Simulation summary

Q: What does r²SCAN+rVV10 give for Sn adatom on a free-standing 1T-SnS<sub>2</sub> monolayer containing a single top-layer S vacancy (where the adatom comes to rest after approaching the upper face) (remark: this method missed its lab check)?
A: The height relative to the layer mid-plane (negative below) is 2.57 Å.

Task: estimate the r²SCAN+rVV10 result for an Ir adatom on monolayer 1H-MoS<sub>2</sub> (free-standing, one S vacancy in the upper face) under 6% biaxial tension (where the adatom comes to rest after approaching the upper face) (remark: this method missed its lab check).
Answer: height relative to the layer mid-plane (negative below) 1.55 Å

Task: estimate the r²SCAN+rVV10 result for one Xe atom on free-standing monolayer h-BN with a ten-atom hole (two fused rings) whose 8 rim atoms each carry one H (the relaxed defect's two sides differ, and one is called the upper, in its physisorption well on the way out below).
Answer: height above the sheet's mid-plane -2.47 Å, in-plane offset d<sub>∥</sub> relative to the defect center 0.29 Å, AIM atomic charge q(Xe) 0.01 e, nearest-neighbor distance from guest Xe to sheet H 3.26 Å, nearest-neighbor distance from guest Xe to sheet B 4.07 Å and maximum atomic displacement in the sheet 0.51 Å

Q: What does r²SCAN+rVV10 give for Ta adatom on a free-standing 1T-HfS<sub>2</sub> monolayer containing a single top-layer S vacancy (as adsorbed, bottom-side approach) (remark: this method missed its lab check)?
A: The height relative to the layer mid-plane (negative below) is -2.00 Å.